DFT results

Rb2Y3BO4N2 in #166 was studied in r2SCAN meta-GGA, where its heat of formation equals -2.49 eV/atom.